r²SCAN predicts that Ru substituting for Nb in ferroelectric LiNbO3 (R3c) (1 in 8) has a cell parameter a of 5.125 Å, a c of 13.82 Å, a ⟨dNN⟩ (dopant site, 6-fold coordination) of 1.963 Å and a relative change in volume per atom of -0.952 %.
GGA-PBEsol predicts that Mo3Co (Pm-3n) has a cell parameter a of 4.830 Å.
r²SCAN gives Mg3Y3RhPd2 (P31m) a cell parameter a of 7.387 Å and a c of 4.069 Å.
r²SCAN predicts that the point defect Li_Mg (site 1 of 2) in Mg3Cd3Zn2S8 (P-4) (1 in 6) has a cell parameter a of 5.626 Å, a c of 11.45 Å, a ⟨dNN⟩ (dopant site, 4-fold coordination) of 2.424 Å and a relative change in volume per atom of -0.682 %.
r²SCAN predicts that In6Al2P7Sb (R3m) has a cell parameter a of 4.148 Å and a c of 81.97 Å.
GGA-PBEsol predicts that a (100) slab of InAl2P2As (about 8 Å thick (on the ordered crystal's own axes)) has a cell parameter a of 4.008 Å, a lattice parameter b of 17.02 Å, a mean nearest-neighbour distance of 2.399 Å and a geometric thickness (center to center of the outermost atoms) of 6.507 Å.
Measurements on NaBr (Fm-3m) find a = 5.96 Å (rock-salt (B1), 298 K) and a density of 3.205 g/cm³. GGA-PBEsol predicts that B1 NaBr has a cell parameter a of 5.934 Å, a volumetric mass density of 3.270 g/cm³, a mean nearest-neighbour distance of 2.967 Å and an avg. distance from Br to its 6 NNs of 2.967 Å.
r²SCAN predicts that Ca5ZnIn4 (P4/mmm) has a cell parameter a of 3.823 Å, a c of 18.84 Å, a volumetric mass density of 4.373 g/cm³, a mean nearest-neighbour distance of 3.285 Å and a shortest nearest-neighbor distance of 3.228 Å.
GGA-PBEsol predicts that the point defect Hf_Ti in Ti4Co7Ge6 (Im-3m) (1 in 8) has a cell parameter a of 7.585 Å, a ⟨dNN⟩ (dopant site, 12-fold coordination) of 2.740 Å and a relative change in volume per atom of 0.991 %.
r²SCAN gives TaIr8Al27 (R3m) (far pair) a cell parameter a of 12.85 Å, a c of 23.57 Å and a shortest Ta–Ta distance of 7.421 Å.
r²SCAN gives CoWP2 (P63/mmc) a cell parameter a of 3.291 Å, a c of 11.15 Å, a volumetric mass density of 9.677 g/cm³, a mean nearest-neighbour distance of 2.307 Å and a shortest nearest-neighbor distance of 2.254 Å.
r²SCAN predicts that a vanadium-for-Cr substitution (site 1 of 2) in Mo2Cr2CN3 (P3m1) (12.5% V) has a cell parameter a of 2.790 Å, a c of 10.88 Å, a ⟨dNN⟩ (dopant site, 6-fold coordination) of 2.070 Å and a relative change in volume per atom of 0.465 %.
r²SCAN+D3(BJ) gives Sb substituting for Se (site 1 of 4) in TaW3S4Se4 (Cm) (12.5% Sb) a cell parameter a of 25.87 Å, a lattice parameter b of 3.262 Å, a c of 5.655 Å, a ⟨dNN⟩ (dopant site, 3-fold coordination) of 2.800 Å and a relative change in volume per atom of 1.532 %.
r²SCAN predicts that As substituting for Ge (4-fold site) in Ti4Pt3NiGe4 (P-4m2) (1 in 16) has a cell parameter a of 4.133 Å, a c of 11.87 Å, a ⟨dNN⟩ (dopant site, 4-fold coordination) of 2.564 Å and a relative change in volume per atom of 0.068 %.
r²SCAN+D3(BJ) predicts that the point defect Cl_Se in TaMo3S7Se (P3m1) (1 in 4) has a cell parameter a of 3.221 Å, a c of 24.65 Å, a ⟨dNN⟩ (dopant site, 3-fold coordination) of 2.493 Å and a relative change in volume per atom of -0.682 %.
r²SCAN gives Sc8C3N (R-3m) a cell parameter a of 6.606 Å and a c of 16.37 Å.
r²SCAN predicts that the point defect Se_Bi (site 3 of 4) in MgBi4O8 (P1) (1 in 8) has a cell parameter a of 5.910 Å, a lattice parameter b of 5.974 Å, a c of 6.863 Å, a ⟨dNN⟩ (dopant site, 6-fold coordination) of 2.391 Å and a relative change in volume per atom of 2.274 %.
r²SCAN gives the point defect Ni_Pd in SrPdIn4 (P21/m) (1 in 4) a cell parameter a of 4.560 Å, a lattice parameter b of 7.491 Å, a c of 8.875 Å, a ⟨dNN⟩ (dopant site, 7-fold coordination) of 2.689 Å and a relative change in volume per atom of -1.236 %.
r²SCAN+D3(BJ) predicts that the point defect P_S (site 2 of 3) in V2Pt2S3Se5 (Cm) (1 in 6) has a cell parameter a of 23.64 Å, a lattice parameter b of 3.527 Å, a c of 5.845 Å, a ⟨dNN⟩ (dopant site, 3-fold coordination) of 2.383 Å and a relative change in volume per atom of -1.192 %.
r²SCAN gives In substituting for Ge (4-fold site) in La2AgZn4Ge3 (C222) (1 in 9) a cell parameter a of 6.120 Å, a lattice parameter b of 6.118 Å, a c of 10.67 Å, a ⟨dNN⟩ (dopant site, 4-fold coordination) of 2.668 Å and a relative change in volume per atom of 1.151 %.
r²SCAN gives Ca4MgTe5 (R-3m) a cell parameter a of 4.452 Å and a c of 54.69 Å.
r²SCAN predicts that Bi substituting for Sb in Sr3SbBr3 (Pm-3m) (1 in 4) has a cell parameter a of 6.445 Å, a ⟨dNN⟩ (dopant site, 6-fold coordination) of 3.240 Å and a relative change in volume per atom of 0.496 %.
r²SCAN predicts that the point defect S_N in Zr3InN2 (P63/mmc) (1 in 12) has a cell parameter a of 3.285 Å, a c of 20.48 Å, a ⟨dNN⟩ (dopant site, 6-fold coordination) of 2.484 Å and a relative change in volume per atom of 2.178 %.
rVV10 gives 1T-SiTe2 (P-3m1) a cell parameter a of 3.840 Å and a c of 6.732 Å.
GGA-PBEsol gives a (11-20) slab of SrHgO2 (about 12 Å thick) a cell parameter a of 6.611 Å, a lattice parameter b of 6.678 Å, a mean nearest-neighbour distance of 2.085 Å and a geometric thickness (center to center of the outermost atoms) of 9.399 Å.
r²SCAN predicts that SnGe14Si (R3m) has a cell parameter a of 4.044 Å and a c of 79.25 Å.
rVV10 gives the point defect Si_In in Bi2Te3-type In2Te3 (1 in 14) a cell parameter a of 4.361 Å, a c of 29.10 Å, a ⟨dNN⟩ (dopant site, 6-fold coordination) of 2.995 Å and a relative change in volume per atom of -0.776 %.
HSE06 predicts that Ag2CdSiTe4 (I-42m) has a cell parameter a of 6.298 Å, a c of 12.76 Å, a volumetric mass density of 5.684 g/cm³, a mean nearest-neighbour distance of 2.638 Å and a shortest nearest-neighbor distance of 2.531 Å.
HSE06 predicts that Li2PbGeCl6 (R3) has a cell parameter a of 6.918 Å and a c of 18.59 Å.
r²SCAN predicts that TaRh2Ga (P4/mmm) has a cell parameter a of 2.883 Å, a c of 6.993 Å, a volumetric mass density of 13.04 g/cm³, a mean nearest-neighbour distance of 2.638 Å and a shortest nearest-neighbor distance of 2.589 Å.
r²SCAN gives Ga8N3P3Sb2 (P1) a cell parameter a of 3.699 Å, a lattice parameter b of 7.017 Å and a c of 12.52 Å.
r²SCAN gives the point defect Pd_Cr in L12 CrPt3 (Pm-3m) (25% Pd) a cell parameter a of 3.907 Å, a ⟨dNN⟩ (dopant site, 12-fold coordination) of 2.781 Å and a relative change in volume per atom of 0.846 %.